Calculated properties

We ran PET-MAD-S 1.6 (machine-learned potential) on ordered Sn0.5Ge0.5BiSbTe4 [No. 8] (remark: doubtful: it includes the strain energy of another functional's geometry) and found that its energy of mixing ΔE_mix (reference states: SnGeBi4Te8 and SnGeSb4Te8, both in space group Cm) is 0.293 meV/atom.
When SnGeBi3SbTe8 [No. 8] is calculated with PET-MAD-S 1.6 (machine-learned potential) (remark: doubtful: it includes the strain energy of another functional's geometry), the energy of mixing ΔE_mix (reference states: SnGeBi4Te8 and SnGeSb4Te8, both in space group Cm) is 0.479 meV/atom.